DFT results

Task: estimate the r²SCAN result for Y2Pt3InGa4 [P-4m2].
Answer: mean Bader atomic volume of yttrium 16.1 Å^3, mean Bader atomic volume of platinum 25.8 Å^3, mean Bader atomic volume of indium 19.7 Å^3 and mean Bader atomic volume of gallium 15.4 Å^3

Task: estimate the r²SCAN result for V3Mn2Al [No. 99].
Answer: mean Bader atomic volume of vanadium 12.4 Å^3, mean Bader atomic volume of manganese 15.3 Å^3 and mean Bader atomic volume of aluminum 13.4 Å^3

Q: What does r²SCAN give for LiAu3Sn4 [No. 186]?
A: The mean Bader atomic volume of lithium is 3.7 Å^3, the mean Bader atomic volume of gold is 27.4 Å^3 and the mean Bader atomic volume of tin is 24.4 Å^3.

Q: What does r²SCAN give for Sc3Cr2Mn7 [C2]?
A: The mean Bader atomic volume of scandium is 12.5 Å^3, the mean Bader atomic volume of chromium is 16.8 Å^3 and the mean Bader atomic volume of manganese is 18.8 Å^3.